First-principles data

* exchange reaction BBr$_{3}$(g) + SiCl(CH$_{3}$)$_{3}$(g) → BBr$_{2}$Cl(g) + SiBr(CH$_{3}$)$_{3}$(g): transition-state theory with Eckart tunneling on r²SCAN-D4//ωB97X-D3(BJ) (remark: not checked against measurements) log10 of the rate constant in cm³ molecule⁻¹ s⁻¹ (100 °C, high-pressure limit) -30.0, log10 of the rate constant in cm³ molecule⁻¹ s⁻¹ (200 °C, high-pressure limit) -26.9, log10 of the rate constant in cm³ molecule⁻¹ s⁻¹ (300 °C, high-pressure limit) -24.8, log10 of the rate constant in cm³ molecule⁻¹ s⁻¹ (400 °C, high-pressure limit) -23.3
* gas-phase reaction Hf(MeCp)2(CH3)2 + Si(OH)2(OSiH3)2 → Hf(OSi(OH)(OSiH3)2)(MeCp)2(CH3) + CH4, second reactant: a molecular model of a geminal silanol; surface modeled: silica: transition-state theory with Eckart tunneling on r²SCAN-D4//ωB97X-D3(BJ) (remark: not checked against measurements; overstated, as the saddle lies below the reactants) log10 of the rate constant in cm³ molecule⁻¹ s⁻¹ (100 °C, high-pressure limit) -17.9, log10 of the rate constant in cm³ molecule⁻¹ s⁻¹ (200 °C, high-pressure limit) -18.0, log10 of the rate constant in cm³ molecule⁻¹ s⁻¹ (300 °C, high-pressure limit) -18.1, log10 of the rate constant in cm³ molecule⁻¹ s⁻¹ (400 °C, high-pressure limit) -18.1
* the gas-phase protolysis TiCl4 + CH3CH2OH → Ti(CH3CH2O)Cl3 + HCl: transition-state theory with Eckart tunneling on PBE0-D3(BJ)//ωB97X-D3(BJ) (remark: the same calculation in ωB97M-V missed its lab check on rates) log10 of the rate constant in cm³ molecule⁻¹ s⁻¹ (100 °C, high-pressure limit) -15.7, log10 of the rate constant in cm³ molecule⁻¹ s⁻¹ (200 °C, high-pressure limit) -15.4, log10 of the rate constant in cm³ molecule⁻¹ s⁻¹ (300 °C, high-pressure limit) -15.2, log10 of the rate constant in cm³ molecule⁻¹ s⁻¹ (400 °C, high-pressure limit) -15.0
* gas-phase protonolysis MoO$_{2}$F$_{2}$ + HN(CH$_{3}$)$_{2}$ → MoO$_{2}$(N(CH$_{3}$)$_{2}$)F + HF: transition-state theory with Eckart tunneling on CCSD(T)//ωB97X-D3(BJ) (remark: the same calculation in ωB97M-V missed its lab check on rates; its basis overbinds saddles with such heavy atoms, so the barrier is probably too low) log10 of the rate constant in cm³ molecule⁻¹ s⁻¹ (100 °C, high-pressure limit) -16.9, log10 of the rate constant in cm³ molecule⁻¹ s⁻¹ (200 °C, high-pressure limit) -16.4, log10 of the rate constant in cm³ molecule⁻¹ s⁻¹ (300 °C, high-pressure limit) -16.0, log10 of the rate constant in cm³ molecule⁻¹ s⁻¹ (400 °C, high-pressure limit) -15.8
* the gas-phase silylation Ti(CH3)Cl3 + SiHCl3 → Ti(SiCl3)(CH3)Cl2 + HCl: transition-state theory with Eckart tunneling on PBE0-D3(BJ)//ωB97X-D3(BJ) (remark: not checked against measurements) log10 of the rate constant in cm³ molecule⁻¹ s⁻¹ (100 °C, high-pressure limit) -39.4, log10 of the rate constant in cm³ molecule⁻¹ s⁻¹ (200 °C, high-pressure limit) -34.3, log10 of the rate constant in cm³ molecule⁻¹ s⁻¹ (300 °C, high-pressure limit) -30.9, log10 of the rate constant in cm³ molecule⁻¹ s⁻¹ (400 °C, high-pressure limit) -28.5
* the gas-phase ligand exchange SiH3OCH3 + AlH3 → SiH4 + AlH2(CH3O): transition-state theory with Eckart tunneling on PW6B95-D3(BJ)//ωB97X-D3(BJ) (remark: not checked against measurements; overstated, as the saddle lies below the reactants) log10 of the rate constant in cm³ molecule⁻¹ s⁻¹ (100 °C, high-pressure limit) -9.3, log10 of the rate constant in cm³ molecule⁻¹ s⁻¹ (200 °C, high-pressure limit) -9.3, log10 of the rate constant in cm³ molecule⁻¹ s⁻¹ (300 °C, high-pressure limit) -9.5, log10 of the rate constant in cm³ molecule⁻¹ s⁻¹ (400 °C, high-pressure limit) -9.9
* gas-phase protolysis Ru(MeCp)2 + CH3OH → Ru(CH3O)(MeCp) + MeCpH, MeCpH: 1-methylcyclopentadiene: transition-state theory with Eckart tunneling on PBE0-D3(BJ)//ωB97X-D3(BJ) (remark: the same calculation in ωB97M-V missed its lab check on rates) log10 of the rate constant in cm³ molecule⁻¹ s⁻¹ (100 °C, high-pressure limit) -42.8, log10 of the rate constant in cm³ molecule⁻¹ s⁻¹ (200 °C, high-pressure limit) -35.5, log10 of the rate constant in cm³ molecule⁻¹ s⁻¹ (300 °C, high-pressure limit) -31.4, log10 of the rate constant in cm³ molecule⁻¹ s⁻¹ (400 °C, high-pressure limit) -28.7
* gas-phase protolysis Cu(dmap)2 + CH3CH(CH3)OH → Cu(CH3CH(CH3)O)(dmap) + Hdmap, Hdmap: 1-dimethylamino-2-propanol, dmap: 1-dimethylamino-2-propoxide: transition-state theory with Eckart tunneling on PW6B95-D3(BJ)//ωB97X-D3(BJ) (remark: the same calculation in ωB97M-V missed its lab check on rates; in ωB97M-V at 300 °C it's limited by the products' separation, so only an upper bound; overstated, as the saddle lies below the reactants) log10 of the rate constant in cm³ molecule⁻¹ s⁻¹ (100 °C, high-pressure limit) -19.6, log10 of the rate constant in cm³ molecule⁻¹ s⁻¹ (200 °C, high-pressure limit) -17.2, log10 of the rate constant in cm³ molecule⁻¹ s⁻¹ (300 °C, high-pressure limit) -16.1, log10 of the rate constant in cm³ molecule⁻¹ s⁻¹ (400 °C, high-pressure limit) -16.0